Crystal	Case	Method	Remark	Fermi level above the amorphous InGaZnO4 VBM at which charge states +1 and 0 have equal formation energy [eV]
V_O defect in the interface region of a-SiO2 on a-InGaZnO4	site in the amorphous SiO2 film, 4.3 Å off interface 2, CN = 2 (Si)	HISS	one site in one model; a metastable level in HSE06; not converged with the cell's size; the same calculation in HSE06 missed its lab check	1.76